DFT results

Compound, System, Functional, Transition-state interatomic distance of the H–P bond made in the reaction [angstrom], "R(C-H) in the transition-state geometry, bond broken [angstrom]", "Transition-state interatomic distance of the Ga–C bond broken in the reaction, smaller of two values [angstrom]", "Transition-state interatomic distance of the Ga–C bond broken in the reaction, larger of two values [angstrom]", "Lower bound on ν‡ (imaginary mode, absolute value) [cm^-1]"
otherwise clean mixed-dimer GaP(001)-(2×4) surface, "reaction C2H5* → H* + C2H4(g) (β-hydride elimination; the group's β H atom goes to a surface P atom that is bonded to its site) at the two atoms of one dimer (Ga-C2H5 and bare P), in-plane supercell area 2.36 nm²", r2SCAN+rVV10, 1.54, 1.66, 2.08, 2.95, 770